[MACE-MPA-0+D3(BJ) (machine-learned potential)] SrCd2O3 in Immm: B0 = 96 GPa
[GAM] Ba2AuBi in Fm-3m: atomic volume = 39.9 Å3/atom